Calculated properties

P impurity at the (10-13) symmetric tilt boundary with [1-210] tilt axis in hexagonal close-packed Ru, 1 solute atom per 0.67 nm²
functional: r²SCAN
remark: not checked against measurements; the host has moments that may be an artifact
free surface segregation energy E_seg (bulk Ru substitutional reference, as-cleaved solute site, exothermic negative): -2.72 eV

manganese at the coincidence-lattice interface of ruthenium (0001) with the nitrogen-terminated (111) face of TiN, areal solute density 1/1.01 nm⁻², commensurate 16:13 surface cells, θ = 13.9°, ε(TiN) = 0.3%, 0.3%
functional: r²SCAN
remark: not checked against measurements; an idealized interface, with no sites tried inside the TiN
free-surface segregation energy of a substitutional solute in ruthenium, segregated to the Ru fracture surface (negative if bound): -0.65 eV